Calculated properties

## single Ti-for-Si substitution in the terminating Si plane of TaSi₂(101̄2)
rev-vdW-DF2 results
Δz of Ti from the topmost clean-surface atoms (positive outward): 0.31 Å
off-centre displacement of the titanium atom: 0.69 Å
nearest Ti–Si separation: 2.51 Å
nearest Ti–Ta separation: 2.67 Å
partial charge on Ti from Bader analysis: 0.78 e
maximum atomic displacement d_max in the host: 0.21 Å